Simulation summary

| Formula | Symmetry | System | Method | Highest phonon energy [meV] |
|---|---|---|---|---|
| orthorhombic Sc2RhCuGa4 | #38 | - | r2SCAN meta-GGA | 33 |
| luzonite-type Ga0.75Al0.25As | - | hole carriers | PBEsol on HSE06 bands + SOC | 45 |
| L21 ScAu2Al | - | - | r2SCAN meta-GGA | 33 |
| hexagonal TbNi4B | #191 | - | r2SCAN meta-GGA | 79 |